Simulation summary

According to GLLB-SC, Zn3AsClI2 [Pm, #6] has a hole mass (harmonic mean over directions) of 0.330 m_e. At the r²SCAN+rVV10 level, SrCaRhGa [R3m] shows an energy of formation of -0.50 eV per atom. At the HSE06 level, In2Ag2SeSTe2 [C2, #5] shows a mean distance from Se to its 4 nearest neighbours of 2.682 Å and a mean distance from S to its 4 nearest neighbours of 2.552 Å. At the SevenNet-l3i5 (machine-learned potential) level, AlGa3Zn2O8 [R-3m, #166] shows a lowest optical phonon at the zone centre (negative if imaginary) of 115.5 cm⁻¹. According to r2SCAN, A15 AuV3 [Pm-3n, #223] (under biaxial strain of -2.4% in the (001) plane) has a density of 10.59 g/cm³, a mean distance to the nearest neighbour of 2.431 Å, a shortest distance from V to its first shell of neighbours of 2.307 Å, a longest distance from V to its first shell of neighbours of 2.994 Å and a strain normal to the (001) plane of 1.575 %. At the HSE12 level, GaYCO [R-3m, #166] (remark: without LO-TO splitting) shows a top optical phonon of 681 cm⁻¹. According to r²SCAN+rVV10, MnZr2Ta [Immm, #71] (in the TaNb2Mn lattice) has a density of states within about 0.2 eV of the Fermi level of 0.840 states/eV per atom and a mean Fermi velocity of 3.963 10⁵ m/s. At the TM level, TaCs2OBr5 [I4mm, #107] shows a hole mass (harmonic mean over directions) of 1.133 m_e. At the HSE06 level, Al3Ga2PtSc3 [P-62m, #189] shows a calculated band gap of 0.00 eV. According to PBEsol, CaB2HfO6 [R-3c, #167] has a mean electron mass of 1.59 electron masses. At the LDA level, GaCoBa2 [R3m, #160] shows a density of states within about 0.2 eV of the Fermi level of 1.116 states/eV per atom. According to HSEsol, AlGa2NAs2 [Cm, #8] has a calculated band gap of 0.00 eV.